Calculated properties

Calculations on orthorhombic RhIn$_{2}$ (Cmc2$_{1}$) (uniaxially strained by +3% along [001], zero transverse strain) with PBEsol (remark: without LO-TO splitting) yield a highest-frequency Γ mode without LO–TO splitting of 213 cm⁻¹.